When the (010) surface of MgCd4STe4 in Cm, monoclinic (9.1 Å film) is calculated with PBE, the ionization potential is 5.5 eV.
We ran HSE06 on a two-dimensional (2D) nanosheet of InSbSe3 in R3m, rhombohedral (1 layer) (remark: doubtful) and found that its ionization potential is 6.2 eV.
We ran LDA on the (11-20) surface of LiAlPI in R3m, rhombohedral (4.2 Å film) (remark: doubtful: the cells may differ in a second way, such as a distortion that only some of them made, so their differences needn't come from the stated change) and found that its ionization potential is 5.5 eV.
When a two-dimensional (2D) nanosheet of As2Se3 in C2/m, monoclinic (2 layers) is calculated with PBEsol+D3 (remark: doubtful: the k-points may have missed a band edge, or a crossing of bands), the ionization potential is 5.0 eV.
When a two-dimensional (2D) nanosheet of GeSiO3 in R-3, rhombohedral (2 layers) is calculated with LDA, the ionization potential is 5.7 eV.
We ran LDA on the (001) surface of Sc2AlN3 in I4/mmm, tetragonal (13.0 Å film) and found that its ionization potential is 3.5 eV.
When the (001) surface of Ruddlesden-Popper Ba2PbO4 in I4/mmm (6.6 Å film) is calculated with PBE+D3(BJ), the ionization potential is 3.7 eV.
When the (110) surface of chalcopyrite ZnSnAs2 in I-42d, tetragonal (4.1 Å film) is calculated with r2SCAN, the ionization potential is 5.3 eV.